First-principles data

Calculations on BaGa2Ge2 [Cmcm] with r2SCAN meta-GGA yield an E_form of -0.47 eV/atom.
With r2SCANh, we obtain for KCdAu3(CN)6 [#149] an E_form of 0.12 eV/atom.
With r2SCAN+U, we obtain for Fe2VF6 [P42/mnm] an E_form of -2.69 eV/atom.
Calculations on Er3Pd2B14 [Cmmm] with r2SCAN meta-GGA yield an E_form of -0.51 eV/atom.
With r2SCAN+rVV10, we obtain for RbPbCl3 [#38] an E_form of -1.76 eV/atom.
With r2SCAN+U, we obtain for Sr3Fe2W2O12 [P-4] an E_form of -2.53 eV/atom.
With r2SCAN meta-GGA, we obtain for CuAl [P63/mmc] an E_form of 0.18 eV/atom. When CuAl (C2/m) is measured, the formation enthalpy is -9.5 kcal/mol (298 K).
Calculations on NaPa(AsO4)2 [#82] with r2SCAN meta-GGA yield an E_form of -2.20 eV/atom.
Calculations on BaWO3(TeO3) [#146] with PBE0 yield an E_form of -1.95 eV/atom.
With r2SCAN meta-GGA, we obtain for RbAgF2 [#63] an E_form of -2.01 eV/atom.
With r2SCAN+U, we obtain for Ba2CoO3(O2) [#63] an E_form of -2.02 eV/atom.
With r2SCAN meta-GGA, we obtain for RuRh2Pt [#119] an E_form of 0.01 eV/atom.
With r2SCAN meta-GGA, we obtain for Cs2TlF5 [#12] an E_form of -2.58 eV/atom.
Calculations on LiCrS [#216] with r2SCAN meta-GGA yield an E_form of -0.76 eV/atom.
With r2SCAN+U, we obtain for Ca14Fe4O19 [#12] an E_form of -2.86 eV/atom.
Calculations on Rb3Bi2Br9 [#1] with r2SCAN+rVV10 yield an E_form of -1.34 eV/atom.